DFT results

compound & case & method & remark & result \\
\hline
alpha-cristobalite SiO$_2$ (101) surface carrying 4.9 × 10¹⁴ single silanols/cm² & band of the Si-O stretch of O bonded to Mo and Si (mixed with the Mo-O stretch of O bonded to Mo and Si; one mode per cell) at the reacting site after the step O-MoCl3(OH)* + H2O → O-MoCl2(OH)2* + HCl (earlier: MoCl5 binds at O-H and loses Cl as HCl, then H2O replaces the grafted group's Cl with OH, releasing HCl), in-plane cell area of 1.6 nm² & rev-vdW-DF2 & the product may have lower forms & mean length of the bonds involved in the stretch 1.667 Å \\
amorphous InGaZnO$_4$ with 6.9 OH/nm² & band of the In-O stretch of OH bonded to Ga and In (mixed with the skeletal bend at OH bonded to Ga and In; skeletal bend at Mo bonded to Cl and four O; one mode per cell) at the reacting site before the step O-MoO2Cl* + H2O → O-MoO2(OH)* + HCl (earlier: MoO2Cl2 binds at O-H and loses Cl as HCl), in-plane cell area of 1.2 nm² & r²SCAN+rVV10 & one small patch, and a learned potential made the glass & mean length of the bonds involved in the stretch 2.171 Å; Cartesian harmonic force constant k coupling the two atoms along their bond 5.3 eV/Å² \\
clean β-Si$_3$N$_4$(0001) surface & band of the symmetric N-C stretch of CH3 bonded to N (mixed with the rock of CH3 bonded to N; Si-N stretch of N bonded to two C and Si; one mode per cell) at the reacting site after the step SiMe3(NMe2) → SiMe3* + NMe2*, in-plane cell area of 1.5 nm² & DFT-PBEsol & the product may have lower forms & mean length of the bonds involved in the stretch 1.447 Å \\
Ru(0001), with a quarter layer of O in hcp hollows (2×2) & band of the Ru-O stretch of O bonded to Mo and Ru (one mode per cell) at the reacting site after the step MoO2Cl2 → MoO2Cl* + Cl*, in-plane cell area of 1.0 nm² & r²SCAN+rVV10 & the product may have lower forms & mean length of the bonds involved in the stretch 2.136 Å; Cartesian harmonic force constant k coupling the two atoms along their bond 3.5 eV/Å² \\
clean (110) surface of molybdenum & band of the antisymmetric C-H stretch of CH3 bonded to three Mo (the higher in wavenumber of 2 such; one mode per cell) at the reacting site before the step Me* + H* → CH4 (earlier: CH4 dissociates at a bond to H), in-plane cell area of 1.1 nm² & r²SCAN+rVV10 & - & mean length of the bonds involved in the stretch 1.111 Å; Cartesian harmonic force constant k coupling the two atoms along their bond 26.0 eV/Å² \\
Si(111), with one OH on each top Si atom & band of the O-H stretch of OH bonded to Si (3 modes per cell) at the reacting site after the step O-H* + SiMe3(NMe2) → O-SiMe3* + HNMe2, 1.2 nm² cell & rev-vdW-DF2 & an idealized termination; the product may have lower forms & mean length of the bonds involved in the stretch 0.976 Å \\
hydroxylated α-Al$_2$O$_3$(0001) with a bridging OH density of 15.3 nm⁻² & band of the Al-O stretch of OH bonded to two Al (mixed with the symmetric Mo-F stretch of F bonded to Mo; 3 modes per cell) at the reacting site after the step O-H* + MoF6 → O-MoF5* + HF, in-plane cell area of 1.4 nm² & DFT-PBEsol & the product may have lower forms & mean length of the bonds involved in the stretch 1.811 Å \\